Calculated properties

We ran PBEsol on ordered Cd0.8Zn0.2Se0.4Te0.6 in Imm2 and found that its hole mass (harmonic mean over directions) is 0.135 m_e.
We ran mBJ on ordered HfGe0.5Si0.5O4 in C2/m and found that its hole mass (harmonic mean over directions) is 2.034 m_e.
We ran PBEsol on ordered Al0.5In0.5GaS3 in R3 and found that its hole mass (harmonic mean over directions) is 0.606 m_e.
When YGa2AlN4 in Pm is calculated with LDA, the hole mass (harmonic mean over directions) is 1.705 m_e.
We ran PBE on HgCd2Zn2S5 in R3m (+1% biaxial strain in the (0001) plane) and found that its hole mass (harmonic mean over directions) is 0.299 m_e, its energy relative to the unstrained cell is 1.199 meV/atom and its mean in-plane stress, positive in tension is 0.965 GPa.
When ordered AlP0.2As0.8 in R3m is calculated with LDA, the hole mass (harmonic mean over directions) is 0.256 m_e.
When Sc2In3AlN6 in Pmm2 is calculated with PBEsol, the hole mass (harmonic mean over directions) is 0.477 m_e.
When Ga2Al2SiO8 in Cm is calculated with r2SCAN, the hole mass (harmonic mean over directions) is 3.726 m_e.
When ordered Ga0.5In1.5O3 in R3 is calculated with LDA (remark: doubtful), the hole mass (harmonic mean over directions) is 1.657 m_e.
We ran rev-vdW-DF2 on H2O (water) in P42nm ([001] axis strained uniaxially by +1.2%) and found that its hole mass (harmonic mean over directions) is 2.347 m_e, its energy relative to the unstrained cell is 0.019 meV/atom and its uniaxial stress, positive in tension is 0.274 GPa.
When M'-YTaO4 in P2/c (-1% biaxial strain in the (010) plane) is calculated with PBEsol, the hole mass (harmonic mean over directions) is 2.041 m_e.
When Ca4PdO6 in R-3c (-3.6% (0001) biaxial strain) is calculated with LAK, the hole mass (harmonic mean over directions) is 2.011 m_e, the energy relative to the unstrained cell is 24.43 meV/atom and the mean in-plane stress, positive in tension is -9.076 GPa.
When hexagonal diamond silicon in P63/mmc is calculated with GFN1-xTB (tight binding), the hole mass (harmonic mean over directions) is 0.380 m_e. Experimentally, Si (phase not stated) has a hole mass of 0.16 m_e (smallest effective mass).
We ran PBEsol on In2GaYN4 in Pm and found that its hole mass (harmonic mean over directions) is 1.908 m_e, its shear modulus (Hill average) is 47.44 GPa, its Young's modulus (Hill average) is 127.5 GPa, its Poisson's ratio (Hill average) is 0.344 and its longitudinal speed of sound in a polycrystal is 5.672 km/s.
When a 2D slab of CdBr2 (cadmium bromide) is calculated with PBE (remark: doubtful), the hole mass (harmonic mean over directions) is 1.004 m_e.
When Al2Se3 (aluminum selenide) in R3 (+1.5% (0001) biaxial strain) is calculated with GLLB-SC, the hole mass (harmonic mean over directions) is 1.518 m_e.
We ran PBEsol on ZnSiO3 (zinc metasilicate) in R32 (remark: doubtful) and found that its hole mass (harmonic mean over directions) is 1.279 m_e.
When CaBrCl (calcium bromide chloride) in P2/m (+2.4% (001) biaxial strain) is calculated with PBE+D3(BJ) (remark: doubtful), the hole mass (harmonic mean over directions) is 1.473 m_e.
When Y3AlO6 in R3 is calculated with PBE (remark: doubtful), the hole mass (harmonic mean over directions) is 2.245 m_e.
We ran PBEsol on CsInCl4 in P42/nmc (-1.5% (001) biaxial strain) (remark: doubtful) and found that its hole mass (harmonic mean over directions) is 1.764 m_e.
When InGa3Al2N6 in Cm (+3% (010) biaxial strain) is calculated with SCAN (remark: doubtful), the hole mass (harmonic mean over directions) is 0.605 m_e.
When HAlO2 in Pa-3 ([001] axis strained uniaxially by +0.8%) is calculated with LDA, the hole mass (harmonic mean over directions) is 1.081 m_e.
We ran PBEsol on ordered Ta0.5Nb0.5VO5 in P4 (applied [100]–[001] shear of +3.38%) (remark: doubtful) and found that its hole mass (harmonic mean over directions) is 1.662 m_e.
When Al3PAs2 in Cmc21 ([010] axis strained uniaxially by +1.5%) is calculated with PBEsol+D3, the hole mass (harmonic mean over directions) is 0.333 m_e.